r2SCAN+rVV10 gives a film of cubic Ag(100) on cubic Li₂S(111) a shortest distance across of 2.59 Å and an interface dipole of 1.52 eV.

r2SCAN+rVV10 gives P63/mmc Hf(0001) on F-43m InP(111)B a shortest distance across of 2.57 Å and an interface dipole of -0.578 eV.

r2SCAN+rVV10 gives a film of cubic Sc₃InN(110) on cubic LaAlO₃(110) a shortest distance across of 2.01 Å and an interface dipole of 0.0658 eV.

r2SCAN+rVV10 predicts that a film of hexagonal CuS(0001) on cubic LaH₂(110) has a shortest distance across of 1.63 Å.

r2SCAN+rVV10 predicts that C2/m Pt3Si(10-1) on Ia-3 La2O3(110) has a shortest distance across of 1.63 Å and an interface dipole of 2.85 eV.

r2SCAN+rVV10 predicts that a film of cubic Ag(110) on orthorhombic Cu₃AsS₄(010) has a shortest distance across of 2.51 Å and an interface dipole of -0.793 eV.

r2SCAN+rVV10 gives a film of hexagonal Pd₂Si(112̄1) on cubic CdSe(110) a shortest distance across of 2.35 Å and an interface dipole of 0.251 eV.

r2SCAN+rVV10 gives a film of tetragonal Sr₂TiO₄(001) on cubic Si(100) a shortest distance across of 1.74 Å and an interface dipole of -4.12 eV.

r2SCAN+rVV10 gives a film of cubic MgSe(100) on cubic Si(100) a shortest distance across of 2.72 Å and an interface dipole of -1.21 eV.

r2SCAN+rVV10 gives a film of tetragonal Mo₂N(101) on hexagonal BN(0001), fit 2 a shortest distance across of 2.29 Å and an interface dipole of 0.691 eV.

r2SCAN+rVV10 predicts that Pm-3m LaPd3(100) on R-3m NaTlO2(10-14) has a shortest distance across of 2.18 Å and an interface dipole of -0.399 eV.

r2SCAN+rVV10 predicts that R-3m AgScO2(01-12) on Fd-3m Si(111), fit 2 has a shortest distance across of 1.68 Å.

r2SCAN+rVV10 gives P-3m1 TiSe2(0001) on P63/mmc Zr2N2S(0001) a shortest distance across of 2.99 Å and an interface dipole of 0.0317 eV.

r2SCAN+rVV10 predicts that Im-3m Nb(110) on Pca21 HfO2(110), fit 3 has a shortest distance across of 2.07 Å and an interface dipole of 1.78 eV.

r2SCAN+rVV10 predicts that a film of monoclinic Pd₇Se₂(100) on orthorhombic PtF₄(010) has a shortest distance across of 2.14 Å and an interface dipole of -4.50 eV.

r2SCAN+rVV10 gives Fm-3m Al(111) on Fm-3m RbBr(100) a shortest distance across of 3.36 Å and an interface dipole of 0.762 eV.

r2SCAN+rVV10 gives Fm-3m NbN(100) on Fm-3m Ar(111) a shortest distance across of 3.33 Å and an interface dipole of 0.521 eV.

r2SCAN+rVV10 predicts that Fm-3m Ag(100) on P4/nmm CaHI(001) has a shortest distance across of 3.12 Å and an interface dipole of 0.780 eV.

r2SCAN+rVV10 predicts that a film of hexagonal AuSn(101̄1) on hexagonal Na₃P(0001), fit 3 has a shortest distance across of 2.35 Å and an interface dipole of 2.38 eV.

r2SCAN+rVV10 predicts that a film of TiSi₂(010) [Cmcm] on cubic TbN(100), fit 2 has a shortest distance across of 1.84 Å and an interface dipole of 1.39 eV.

r2SCAN+rVV10 predicts that a film of orthorhombic BaTiO₃(100) on tetragonal ZnAl₂Se₄(100) has a shortest distance across of 3.42 Å.

r2SCAN+rVV10 gives a film of cubic Ag(111) on tetragonal AgGaTe₂(101) a shortest distance across of 2.72 Å and an interface dipole of 0.00260 eV.

r2SCAN+rVV10 predicts that a film of cubic ZnSe(110) on orthorhombic Sr₂In₂O₅(100) has a shortest distance across of 1.82 Å.

r2SCAN+rVV10 predicts that a film of TaN(112̄0) [P6̄m2] on rhombohedral Al₂O₃(011̄2) has a shortest distance across of 2.03 Å and an interface dipole of 1.04 eV.

r2SCAN+rVV10 gives a film of cubic Si(100) on cubic La₂Sn₂O₇(100) a shortest distance across of 1.65 Å.

r2SCAN+rVV10 predicts that a film of cubic Bi₂Ru₂O₇(111) on InSe(0001) [P6₃/mmc] has a shortest distance across of 2.98 Å and an interface dipole of -0.212 eV.

r2SCAN+rVV10 predicts that I41/amd Sn(101) on P21/m PbTi3O7(001) has a shortest distance across of 2.19 Å and an interface dipole of -0.191 eV.

r2SCAN+rVV10 predicts that a film of hexagonal TiSe(101̄0) on rhombohedral InSe(0001) has a shortest distance across of 3.38 Å and an interface dipole of -0.212 eV.

r2SCAN+rVV10 gives a film of hexagonal Nb₂AlC(0001) on hexagonal ZnO(101̄0) a shortest distance across of 2.03 Å and an interface dipole of 0.266 eV.

r2SCAN+rVV10 predicts that I4/mmm Gd2BiO2(101) on Pnma TaVO5(100) has a shortest distance across of 2.07 Å and an interface dipole of -3.59 eV.

r2SCAN+rVV10 predicts that P4/mbm V3B2(201) on I-42d CuBSe2(101), fit 2 has a shortest distance across of 1.99 Å and an interface dipole of 0.468 eV.

r2SCAN+rVV10 predicts that a film of cubic K(110) on cubic ZnS(110) has a shortest distance across of 3.16 Å and an interface dipole of -1.97 eV.